Calculated properties

* amorphous Al2O3 with 7.2 OH/nm², reaction Mo(CO)6 → Mo(CO)5* + CO at a full inhibitor layer of methanethiol (bound by MeSH + OH* → CH3S* + H2O; 4.5 per nm²), 1.11 nm² supercell: optB88-vdW//r2SCAN+rVV10 (remark: not checked against measurements; from a constrained structure, not a true saddle; one patch of a glass that a learned potential made; the slab has a lower form) transition-state energy relative to the separated reactants 1.89 eV, activation barrier relative to the adsorbed state 2.71 eV